{"compound": "Pd2CoTa", "space_group": "Amm2", "method": "r2SCAN", "states at Fermi level with spin-orbit coupling [per eV per atom]": 0.51}